DFT results

One impact of a neutral 25 eV Ar atom on initially bare Si(100), with buckled dimers (p(2×2)), after adding 16.9 F per nm² (incident along the normal, aimed at a point 0.1 Å from the highest Si atom, on a line that passes 1.43 Å from F 0.7 Å above the top and 1.53 Å from F 0.7 Å above the top, slab at 0 K, at the moment of the greatest force on the projectile) was studied in RPBE on r2SCAN geometries (remark: not checked against measurements; one trajectory, not a mean), where its potential energy relative to the slab at rest and the projectile at infinity equals 14.76 eV.